Task: estimate the r2SCAN+rVV10 result for the band of the Si-O stretch of OH bonded to Hf and Si (mixed with the Hf-O stretch of O bonded to Hf and La; one mode per cell) at the reacting site after the step La-O-H* + HfCl4 → La-O-HfCl3* + HCl (earlier: LaCp3 binds at O-H and loses Cp as CpH, then H2O replaces the grafted group's Cp with OH, releasing CpH (twice)) on (101)-oriented alpha-cristobalite SiO₂ with 4.9 Q3 Si-OH surface sites per nm² (simulation cell of 1.6 nm²) (remark: not checked against measurements; the product may have lower forms).
Answer: infrared intensity per cell for polarization perpendicular to the surface 27 km/mol